Compound  Symmetry  System  Method  Remark  Result
Mo2VO6  P42/mnm  neutral O vacancy (site 1 of 2), 36-atom cell  r2SCAN+rVV10  -  DOS near EF (about ±0.4 eV) 0.398 states/eV per atom; DOS spin polarization near EF 45.95 %; M_tot per cell 8.803 μ_B; highest spin magnetic moment among all atomic sites 1.371 μ_B
tetragonal MgCu2SnTe4  P-42m, No. 111  neutral Cu vacancy, 32-atom supercell, elemental reference states  SevenNet-0 (machine-learned potential)  -  E_form 0.4 eV
Ni2Au3CuSn6  P-31m  (11-20) surface, 10.7 Å film  PBEsol  -  work function φ 4.4 eV
orthorhombic In2Ga5As2Sb5  Imm2, No. 44  substitutional Te impurity at the As site, site fraction 1/4  PBEsol  doubtful  energy of substitution 0.2 eV
hexagonal Ti10Ga3As3  P-62m, No. 189  neutral Ti self-interstitial, 48-atom supercell, elemental reference states  HSE06  doubtful: it includes the strain energy of another functional's geometry  E_form 3.0 eV
cubic Mg2NbIr  F-43m, No. 216  -  PBEsol  -  Poisson's ratio (Voigt–Reuss–Hill average) 0.301; polycrystalline longitudinal sound velocity 5.222 km/s; transverse wave speed cT in a polycrystalline solid 2.784 km/s; Debye temperature from elastic constants 366.4 K
trigonal ordered Zr0.25Ti0.75V2  P3m1, No. 156  -  r2SCAN  -  unit cell dimension a 5.105 angstrom; lattice parameter c 8.047 angstrom
trigonal Ti6Ge2Si  P31m, No. 157  neutral Si vacancy, 54-atom supercell  r2SCAN  -  average outward movement of the atoms coordinating the defect site -0.136 angstrom; greatest distance moved by any host atom 0.335 angstrom